{"formula": "monoclinic HfZrNi2Si4", "sg": "No. 6", "xc": "DFT (LDA)", "unit-cell parameter a [angstrom]": 5.122, "b-axis lattice constant [angstrom]": 3.816, "c lattice constant [angstrom]": 5.595, "density ρ [g/cm3]": 7.584, "mean NN distance [angstrom]": 2.424, "conventional-cell β [degrees]": 90.05}
{"formula": "perovskite potassium cobalt fluoride", "sg": "No. 221", "xc": "DFT-PBEsol", "density of states N(E) averaged over approximately EF ± 0.2 eV [states/eV per atom]": 0.900, "electron spin polarization in an energy window around EF [%]": -99.91, "maximum atom-resolved spin moment [μ_B]": 2.631, "measured": "ordered moment 3.3 μB (perovskite, for Co)"}
{"formula": "B2 YZn", "sg": "No. 221", "case": "(111) plane strained biaxially by +2%, remaining dimensions unchanged", "xc": "PET-MAD-S 1.6 (machine-learned potential)", "lowest ω_opt(Γ) (< 0 if imaginary) [cm⁻¹]": 128.8}
{"formula": "GaFe3O6", "sg": "R3", "case": "on the lattice of InFe3O6", "xc": "PBE+U", "calculated band-gap energy [eV]": 1.99}
{"formula": "cubic iron (Fe)", "sg": "No. 229", "case": "(110)-layered antiferromagnetic order", "xc": "DFT-PBEsol", "remark": "doubtful: it includes the strain energy of another functional's geometry", "energy relative to the ferromagnetically initialized state [meV per Fe atom]": 96.67}
{"formula": "trigonal Rb2PdC2", "sg": "No. 164", "case": "biaxial ε∥ = -1.5%, (0001) plane", "xc": "PET-MAD-S 1.6+D3(BJ) (machine-learned potential)", "E(ε) − E(0) [meV per atom]": 2.351, "average of the two in-plane principal stresses (tension taken as positive) [GPa]": -1.024}
{"formula": "monoclinic GeSiN2O", "sg": "No. 4", "xc": "HSE06@PBE", "calculated band-gap energy [eV]": 5.36}
{"formula": "tetragonal barium zirconate (BaZrO3)", "sg": "No. 140", "case": "same cell size and shape as SrZrO3", "xc": "DFT-PBE", "calculated direct band gap [eV]": 3.405, "measured": "unstrained BaZrO3 (cubic perovskite, Pm-3m): smallest direct gap 5.3 eV (Gamma-Gamma)"}